Simulation summary

Within HSE06, N on B's site next to N on B's site in h-BN (P63/mmc) (at the measured lattice, charge -1, spin 1/2, about C1 symmetry, nucleus: B with 3 N at 1.43 to 1.44 Å, 2.43 Å from the atom with the most spin) (remark: a lower, rearranged state exists; in a test radical the isotropic part was over 25% off the all-electron value) is found to have an A(¹¹B) principal value (smallest in magnitude) of 11.4 MHz, a ¹¹B principal hyperfine component A2 (intermediate in magnitude) of 12.4 MHz, a boron-11 HFC principal value (largest in magnitude) of 17.6 MHz and a core-polarization contribution to the ¹¹B isotropic hyperfine coupling constant of -0.93 MHz.